Formula & Space group & Case & Theory & Remark & ⁹¹Zr anisotropic hyperfine coupling constant b (A∥ = a + 2b) [MHz] \\
\hline
ordered Hf$_{0.5}$Zr$_{0.5}$O$_2$ & Pc & Mg–La complex (Mg$_{\mathrm{Hf}}$–La$_{\mathrm{Hf}}$), polar orthorhombic phase, Hf and Zr in alternate (001) planes, charge 0, spin 1/2, about C1 symmetry, nucleus: Zr with 7 O at 2.04 to 2.30 Å, 2.1 Å from the atom with the most spin & PBEsol on HSE06 geometries & a lower, rearranged state exists; the isotropic part lacks core polarization & 0.42 \\
monoclinic zirconium(IV) oxide & P2$_1$/c & H–Ca complex (H$_{\mathrm{i}}$–Ca$_{\mathrm{Zr}}$), charge 0, spin 1/2, about C1 symmetry, nucleus: Zr with 7 O at 2.09 to 2.17 Å, 2.09 Å from the atom with the most spin & PBEsol on HSE06 geometries & this charge is never the stable one; the isotropic part lacks core polarization & -0.51 \\